Simulation summary

Task: estimate the HSE06 (relaxed in HSE06) result for F occupying the oxygen site in a-InGaZnO$_{4}$ (O site, original bond lengths 1.97 Å (Zn) and 2.06, 2.20, 2.21 Å (In)) (remark: a learned potential made the glass; not checked against measurements; one site in one model).
Answer: Fermi level, counted upwards from the conduction band minimum, at which the ion takes two electrons and parts into a neutral O vacancy and a distant ion (charge +1) -0.02 eV

Q: What does HSE06 (relaxed in HSE06) give for fluorine substituting for oxygen in amorphous gallium zinc oxide with Ga:Zn = 1:5 (3-fold O site, pre-defect distances 1.80/1.82 Å to Ga and 1.96 Å to Zn) (remark: a learned potential made the glass; not checked against measurements; one site in one model; includes a lasting rearrangement of the glass)?
A: The Fermi level, counted upwards from the conduction band minimum, at which the ion takes two electrons and parts into a neutral O vacancy and a distant ion (charge +1) is 0.38 eV.

Q: What does DD-PBE0 give for fluorine substituting for oxygen in amorphous indium gallium oxide with In:Ga = 3:1 (3-fold O site, pre-defect distances 1.84/1.88 Å to Ga and 2.18 Å to In) (remark: a learned potential made the glass; not checked against measurements; one site in one model)?
A: The Fermi level, counted upwards from the conduction band minimum, at which the ion takes two electrons and parts into a neutral O vacancy and a distant ion (charge +1) is 0.54 eV.

Task: estimate the r²SCAN result for Cl occupying the oxygen site in a-In$_{2}$O$_{3}$ (O site originally coordinated by four In atoms at 2.09, 2.14, 2.21 and 2.27 Å) (remark: a learned potential made the glass; not checked against measurements; one site in one model; a lower form of another sort isn't counted).
Answer: Fermi level, counted upwards from the conduction band minimum, at which the ion takes two electrons and parts into a neutral O vacancy and a distant ion (charge +1) 0.76 eV

Task: estimate the HSE result for F occupying the oxygen site in a-Ga$_{2}$O$_{3}$ (O site, first coordination shell in the undefected structure: 3 Ga at 1.90, 1.90, 1.98 Å) (remark: a learned potential made the glass; not checked against measurements; one site in one model).
Answer: Fermi level, counted upwards from the conduction band minimum, at which the ion takes two electrons and parts into a neutral O vacancy and a distant ion (charge +1) 0.10 eV

Task: estimate the r²SCAN result for fluorine substituting for oxygen in amorphous indium gallium oxide with In:Ga = 1:2 (O site originally coordinated by three Ga at 1.90, 1.90 and 1.97 Å and one In at 2.54 Å) (remark: a learned potential made the glass; not checked against measurements; one site in one model).
Answer: Fermi level, counted upwards from the conduction band minimum, at which the ion takes two electrons and parts into a neutral O vacancy and a distant ion (charge +1) 0.68 eV

Q: What does DD-PBE0 give for fluorine substituting for oxygen in amorphous indium gallium oxide with In:Ga = 1:5 (3-fold O site, pre-defect distances 1.87/1.94 Å to Ga and 2.16 Å to In) (remark: a learned potential made the glass; not checked against measurements; one site in one model)?
A: The Fermi level, counted upwards from the conduction band minimum, at which the ion takes two electrons and parts into a neutral O vacancy and a distant ion (charge +1) is -0.12 eV.

Q: What does HSE give for fluorine substituting for oxygen in amorphous gallium zinc oxide with Ga:Zn = 2:1 (3-fold O site, pre-defect distances 1.80/1.84 Å to Ga and 2.13 Å to Zn) (remark: a learned potential made the glass; not checked against measurements; one site in one model)?
A: The Fermi level, counted upwards from the conduction band minimum, at which the ion takes two electrons and parts into a neutral O vacancy and a distant ion (charge +1) is -0.11 eV.

Task: estimate the HISS result for chlorine substituting for oxygen in amorphous gallium zinc oxide with Ga:Zn = 1:2 (O site, original bond lengths 1.89 Å (Ga) and 1.96, 2.01, 2.02 Å (Zn)) (remark: a learned potential made the glass; not checked against measurements; one site in one model).
Answer: Fermi level, counted upwards from the conduction band minimum, at which the ion takes two electrons and parts into a neutral O vacancy and a distant ion (charge +1) -0.01 eV

Q: What does HSE give for chlorine incorporated in place of oxygen in an amorphous oxide of In, Ga and Zn in the atomic ratio 3:1:1 (O site, first coordination shell in the undefected structure: 3 In at 2.06, 2.06, 2.17 Å) (remark: a learned potential made the glass; not checked against measurements; one site in one model)?
A: The Fermi level, counted upwards from the conduction band minimum, at which the ion takes two electrons and parts into a neutral O vacancy and a distant ion (charge +1) is 0.42 eV.